Calculated properties

Within HSE06 hybrid DFT, a vacant N site near the interface of SiO2 on Si3N4 (interface 1, depth 3.1 Å into a-Si3N4, 3 silicon neighbors) (remark: one site in one model; a metastable level; a nearby site is lower; a lower state of another sort isn't counted; not converged with the cell's size; this method missed its lab check) is found to have a thermodynamic transition level ε(-2/-3) relative to the valence band maximum of amorphous Si3N4 of 2.74 eV, an EC − Et (-2/-3, a-Si3N4) of 1.71 eV, a thermodynamic transition level ε(-2/-3) relative to the valence band maximum of amorphous SiO2 of 5.15 eV and an EC − Et (-2/-3, a-SiO2) of 2.32 eV.